Formula; Symmetry; Case; Theory; Remark; Result
3C-SiC; F-43m; Sc on Si's site, 3C polytype, charge 0, spin 1/2, about C3v symmetry, nucleus: Sc with 4 C at 2.10 to 2.17 Å, part of the defect, 2.17 Å from the atom with the most spin; DD-PBE0 on HSE06 geometries; -; atomic spin population (Voronoi partitioning) 0.109 electrons
[VO(C2H3O2)(H2O)4]⁺ in aqueous solution; -; "octahedral, doublet, ligand bound by 1 carboxyl O; ligand, in any protonation state: acetate"; ωB97M-V/SMD//B3LYP-D4 with 12 explicit outer waters; -; sum of IAO charges on the outer-shell water molecules 0.46 e
single V atom adsorbed on Cu(111); -; -; GGA-PBEsol; the same calculation in r2SCAN+rVV10 missed its lab check on metal adatoms; E_ads (vs. isolated atom, negative = bound) -3.286 eV
[Ce(C3H6NO2)(H2O)7]²⁺(aq); -; "capped square antiprismatic, doublet, ligand bound by 1 amine N and 1 carboxyl O; ligand, in any protonation state: L-alaninate"; ωB97M-V/SMD//B3LYP-D4 with 12 explicit outer waters; -; sum of IAO charges on the outer-shell water molecules 0.39 e
Cl-adsorbed ZrN(100) (θ = 2.4 Cl/nm², initially adsorbate-free surface); -; removal of one surface atom as ZrCl(g), 0.84 nm² supercell; RPBE//r2SCAN+rVV10; "not checked against measurements; an upper bound"; lowest-energy removal cost among the sites examined, any ligands taken off the surface 7.42 eV
gallium zinc oxide (amorphous, 2 Ga per 1 Zn); -; "Ga atom (with a share of the trapped electrons; neighbours O at 1.89, 1.91 and 1.94 Å; nearest metal Ga at 2.72 Å; 1.71 Å from the defect) at an O vacancy (charge 0; the missing O was bonded to 2 Ga and 1 Zn; nearest metals Ga at 1.5 Å, Ga at 1.7 Å, Zn at 2.6 Å, Zn at 3.2 Å and Ga at 3.6 Å)"; r²SCAN; "not checked against measurements; a learned potential made the glass; with the core hole its sign may differ"; "initial-state Ga 1s core-level shift (CLS) from the mean Ga binding energy in the defect-free film 0.52 eV; initial-state Ga 1s core-level binding energy shift relative to the same atom in the defect-free structure 0.18 eV"
clean monoclinic ZrO2(-111) slab; -; "F atom (in F3S; bonded to S, and to Zr of the surface; F-S 1.81 Å, F-surface Zr 2.29 Å) of reacted SF4 (split into F3S (on O and Zr) and F (on Zr)), adsorbed at an areal density of 0.75/nm²"; HSE06 ΔSCF on r2SCAN+rVV10 geometries; "not checked against measurements; other products may be lower"; ΔBE F 1s vs. gaseous SF4 reference averaged over 4 F atoms bonded to S -3.06 eV
indium zinc oxide (amorphous, 2 In per 1 Zn); -; O atom (bonded to 2 In and 2 Zn at 1.95 to 2.22 Å), quenched sample no. 8, free of defects; r²SCAN; "such values missed their lab check; a learned potential made the glass"; "¹⁷O quadrupolar coupling constant C_Q 2.41 MHz; ηQ 0.53"
aluminium nitride; -; H–Ge complex (H_i–Ge_Al), charge -1, spin 1/2, about Cs symmetry, nucleus: N with 3 Al at 1.84 Å, 2.3 Å from the atom with the most spin; HSE; this charge is never the stable one; local p-channel spin population (PAW-sphere projection) 0.098 electrons
Ta3N5 glass; -; reaction Ta-N + H2 → Ta-H + H-N of one molecule with one Ta-N bond, attack at Ta 6-fold coordinated by N, leaving N 3-fold coordinated by Ta at 94° and 172° to the reacting bond, one 2.2 Å bond chosen for low TS and product energies; r2SCAN+rVV10; "not checked against measurements; a learned potential made the glass; the search is unsure in glasses with a metal"; initial-state energy (molecule next to the bond) referenced to the free gas and the bare glass 0.47 eV
an O vacancy near the interface of amorphous Al2O3 on amorphous SiO2; -; 0.5 Å into the amorphous SiO2 from interface 1, total charge +2, reaction: H in the O vacancy + H on a nearby anion → the vacancy + H2; r²SCAN; "one path at one site in one model; an end point may not be fully relaxed; the products have a lower arrangement; not checked against measurements"; "back-reaction barrier, Eb,rev 0.21 eV; reaction energy ΔEr (EFS − EIS) 1.26 eV"
gaseous AuCl; -; name: gold monochloride; B2GP-PLYP-D3(BJ)//ωB97X-D3(BJ); this method's mean absolute error is over its lab check's limit; adiabatic electron affinity 2.13 eV